At the DD-r2SCAN level, substitutional arsenic on the selenium site (AsSe) in ZnSe (spin state with total moment 0 μB for defect charge +1 and 1 μB for defect charge 0) (remark: one vibration describes it poorly; from an extrapolated curve; such values missed their lab check) shows a Huang–Rhys factor in charge state +1, starting from the geometry of charge state 0 of 22.
According to r²SCAN, substitutional carbon on the silicon site complexed with an oxygen-site vacancy (CSi–VO) in alpha-quartz SiO2 [No. 154] (μ_tot(q = +2) = 0 μB, μ_tot(q = +1) = 1 μB, q = +2 in a metastable atomic configuration) (remark: one charge is never the lowest (negative U); one vibration describes it poorly; such values missed their lab check) has a Huang–Rhys factor in charge state +2, starting from the geometry of charge state +1 of 58, an effective phonon frequency ħΩ for charge state +2 in the +2/+1 configuration coordinate diagram of 34 meV, a Huang–Rhys factor in charge state +1, starting from the geometry of charge state +2 of 49 and an effective phonon frequency ħΩ for charge state +1 in the +2/+1 configuration coordinate diagram of 50 meV.
At the DD-r2SCAN level, substitutional nickel on the yttrium site (NiY) in cubic Y2O3 [No. 206] (Y site with 6 O ligands, mean bond length 2.28 Å, net spin moment 2 μB when the charge is -1 and 1 μB when it is -2, metastable geometry at charge -1) (remark: one vibration describes it poorly; from an extrapolated curve; such values missed their lab check) shows a Huang–Rhys factor in charge state -2, starting from the geometry of charge state -1 of 85.
According to r²SCAN, substitutional nitrogen on the sulfur site (NS) in sphalerite (ZnS) (spin state with total moment 1 μB for defect charge 0 and 0 μB for defect charge -1) (remark: one vibration describes it poorly; one charge would lose its carrier to a band; from an extrapolated curve; such values missed their lab check) has a Huang–Rhys factor in charge state 0, starting from the geometry of charge state -1 of 15.
At the HSE06 level, substitutional fluorine on the oxygen site (FO) in hexagonal GeO2 (spin state with total moment 0 μB for defect charge +1 and 1 μB for defect charge 0) (remark: one charge is never the lowest (negative U); one vibration describes it poorly; such values missed their lab check) shows a Huang–Rhys factor in charge state +1, starting from the geometry of charge state 0 of 84, an effective phonon frequency ħΩ for charge state +1 in the +1/0 configuration coordinate diagram of 27 meV, an effective phonon frequency ħΩ for charge state 0 in the +1/0 configuration coordinate diagram of 21 meV and an emission FWHM at 0 K for hole capture in charge state 0 of 0.56 eV.
At the DD-r2SCAN level, nitrogen at an interstitial site complexed with oxygen at an interstitial site (N_i–O_i) in Si (spin state with total moment 0 μB for defect charge +1 and 1 μB for defect charge 0) (remark: one charge is never the lowest (negative U); one vibration describes it poorly; such values missed their lab check) shows a Huang–Rhys factor in charge state +1, starting from the geometry of charge state 0 of 16, an effective phonon frequency ħΩ for charge state +1 in the +1/0 configuration coordinate diagram of 48 meV, an effective phonon frequency ħΩ for charge state 0 in the +1/0 configuration coordinate diagram of 24 meV and an emission FWHM at 0 K for hole capture in charge state 0 of 0.13 eV.
At the HSE06 level, substitutional magnesium on the hafnium site complexed with an oxygen-site vacancy (MgHf–VO) in HfZrO4 [No. 7] (at an O site coordinated by 2 Hf and 1 Zr (mean distance 2.11 Å), magnetic moment 0 μB in charge state +2 and 1 μB in charge state +1) (remark: one charge is never the lowest (negative U); one vibration describes it poorly; from an extrapolated curve; such values missed their lab check) shows a Huang–Rhys factor in charge state +2, starting from the geometry of charge state +1 of 42 and a Huang–Rhys factor in charge state +1, starting from the geometry of charge state +2 of 150.
According to HISS, substitutional sulfur on the carbon site complexed with hydrogen at an interstitial site (S_C–H_i) in 4H-SiC [No. 186] (k configuration on the C sublattice, M(q = +3) = 0 μ_B, M(q = +2) = 1 μ_B) (remark: a lower electronic state was found; it has rearranged away from the named sites; one charge is never the lowest (negative U); the pair isn't bound at some charges; one vibration describes it poorly; such values missed their lab check) has a Huang–Rhys factor in charge state +3, starting from the geometry of charge state +2 of 24, an effective phonon frequency ħΩ for charge state +3 in the +3/+2 configuration coordinate diagram of 129 meV and an effective phonon frequency ħΩ for charge state +2 in the +3/+2 configuration coordinate diagram of 86 meV.
At the DD-r2SCAN level, substitutional boron on the beryllium site (BBe) in bromellite (BeO) (μ_tot(q = -3) = 0 μB, μ_tot(q = -4) = 1 μB, q = -4 in a metastable atomic configuration) (remark: the same atoms are lower as another defect; an unsure charge correction; one vibration describes it poorly; such values missed their lab check) shows a Huang–Rhys factor in charge state -3, starting from the geometry of charge state -4 of 30, an effective phonon frequency ħΩ for charge state -3 in the -3/-4 configuration coordinate diagram of 71 meV, a Huang–Rhys factor in charge state -4, starting from the geometry of charge state -3 of 28, an effective phonon frequency ħΩ for charge state -4 in the -3/-4 configuration coordinate diagram of 56 meV and an emission FWHM at 0 K for hole capture in charge state -4 of 0.77 eV.